DFT results

| compound | space group | case | theory | result |
|---|---|---|---|---|
| tetragonal Ti$_2$NiRuSb$_2$ | I$\bar{4}$2d | - | r2SCAN meta-GGA | electronic contribution to the dielectric constant 19.7; ε$_{ion}$ 9.60; refraction index 4.44; birefringence Δn 0.020; reflectivity below the band gap 0.400; optical polarizability 22.4 Å³ per formula unit |
| orthorhombic Co$_2$Mn$_3$O$_8$ | Pmn2$_1$ | for T = 600 K | r²SCAN+U | median velocity of phonons carrying heat along the worst-conducting direction 3.0 km/s; median lifetime of heat-carrying phonons along the direction of lowest thermal conductivity 10 ps |